Al<sub>3</sub>Ir<sub>2</sub>Mn [P4/mmm] | optB86b-vdW | near-Fermi-level density of states (DOS, window half-width ≈ 0.2 eV): 0.463 states/eV per atom | spin polarization P close to the Fermi level: -73.44 % | max. atomic spin moment m<sub>s</sub>: 1.569 μB
Ga<sub>7</sub>N<sub>3</sub>As<sub>3</sub>Sb [Imm2], uniaxially strained by +2% along [100] | PBEsol | volume per atom: 18.0 Å^3/atom
PdO<sub>2</sub>F<sub>5</sub> [P1] | r2SCAN+rVV10 | near-Fermi-level density of states (DOS, window half-width ≈ 0.2 eV): 0.673 states/eV per atom
Mg<sub>3</sub>Ir<sub>2</sub>Sc<sub>3</sub> [P-62m] | MACE-MPA-0 (machine-learned potential) (remark: without LO-TO splitting) | ω<sub>max</sub>(Γ): 275 cm⁻¹
ordered Ge<sub>0.5</sub>Sn<sub>0.5</sub>TiC [I-4m2], in the unit cell of GeSi<sub>2</sub>C<sub>2</sub>Sn | HISS | calculated band gap: 0.00 eV
SnGeSi2O8 [Pm] | r²SCAN | electron effective mass: 0.36 m0
Ir<sub>6</sub>Ru<sub>2</sub>Cr [C2/m], (001) biaxial strain, ε = -0.8% | HSE06 | near-Fermi-level density of states (DOS, window half-width ≈ 0.2 eV): 0.645 states/eV per atom
Be<sub>4</sub>Pb<sub>3</sub>S<sub>3</sub>Te<sub>4</sub> [R3m], in the unit cell of Hg<sub>3</sub>Be<sub>4</sub>S<sub>3</sub>Te<sub>4</sub> | r²SCAN | ⟨d<sub>NN</sub>⟩: 2.393 Å | d<sub>avg</sub> (Pb site to first-shell neighbours): 2.813 Å
Ir<sub>4</sub>Fe<sub>3</sub>Si [I4/mmm] | r²SCAN (remark: not the ground state; doubtful: it relaxed to a cell whose proportions differ from the given one's by over 8%) | elastic stiffness c13: 225.8 GPa | elastic stiffness c33: 289.4 GPa | elastic stiffness c44: 122.0 GPa | max. atomic spin moment m<sub>s</sub>: 3.398 μB | Poisson's ratio (Hill): 0.338 | polycrystalline P-wave velocity: 4.997 km/s
Zr<sub>3</sub>PbSrO<sub>8</sub> [Cm] | PBEsol | formation energy: -3.03 eV per atom
AlCu<sub>3</sub>Ag<sub>3</sub> [R3m] | PBEsol | a: 2.773 Å | cell parameter along the c axis: 45.11 Å | calculated density: 8.976 g/cm3 | ⟨d<sub>NN</sub>⟩: 2.626 Å
TiAg<sub>3</sub>F<sub>7</sub> [Cm] | TM (remark: doubtful: it includes the strain energy of another functional's geometry) | formation energy: -2.09 eV per atom